Calculated properties

r2SCAN run on Rh self-diffusion along the coincidence interface of Rh(111) with Ti(0001), heterointerface cell of 16:13 surface cells at 13.9°, Ti lattice strained to fit by 1.6% and 1.6% (remark: this method missed its lab check; an idealized interface; metastable, as the host can rebuild around the defect; the defect probably lies lower away from the interface) finished: formation energy of the Rh self-interstitial = 0.63 eV